Computed values

compound; symmetry; case; functional; computed gap at face [eV]
CuPt-ordered In2AsP (11-20) surface; -; outermost layer In2AsP, subsurface In2AsP; r²SCAN+rVV10; 0.52
rhombohedral SrCaO2 (10-17) surface; R-3m, rhombohedral; outermost layer a half layer of Sr, subsurface O; r²SCAN; 2.50
tetragonal MgNi2O4 (110) surface; I41/a, tetragonal; outermost layer a half layer of Mg, subsurface O; r²SCAN; 0.24
monoclinic Ag2Sn3Se4 (001) surface; C2/m, monoclinic; outermost layer Ag, subsurface Se; r²SCAN+rVV10; 0.35
hexagonal Ba2InAlO5 (0001) surface; P63/mmc, hexagonal; outermost layer a half layer of BaO, subsurface Al; r²SCAN; 2.24
monoclinic PtGeSeS2 (001) surface; C2/m, monoclinic; outermost layer S, subsurface Ge; r²SCAN+rVV10; 1.14
AgMgGaSe3; Cm; (010) surface, ending in AgMgGaSe3 over AgMgGaSe3; r²SCAN+rVV10; 0.74
monoclinic LuCu2O4 (110) surface; C2/c, monoclinic; outermost layer a half layer of Cu, subsurface LuO; r²SCAN; 0.00
Aurivillius-phase SrBi2Ta2O9; Cmc21; (110) surface, ending in BiO over O; r²SCAN; 2.22
wurtzite-stannite Cu2ZnSiS4 (230) surface; -; outermost layer a half layer of Cu2ZnSiS4, subsurface Cu2ZnSiS4; r²SCAN; 1.09
orthorhombic YCuO3 (111) surface; Pbcm, orthorhombic; outermost layer O, subsurface CuO2; r²SCAN; 0.76
MoSb2O6; P-1; (100) surface, ending in Sb over O and O; r²SCAN; 1.75
triclinic SrZr(PO4)2 (001) surface; P-1, triclinic; outermost layer 2 O, subsurface P; r²SCAN; 4.44
BaMgSi; Pnma; (101) surface, ending in Ba over BaSi; r²SCAN; 0.15
Ba2Sr3Sb4; P21/c; (100) surface, ending in Sb over Ba; r²SCAN+rVV10; 0.51
orthorhombic FeVO4 (001) surface; Cmcm, orthorhombic; outermost layer a half layer of Fe, subsurface O; r²SCAN+U; 2.42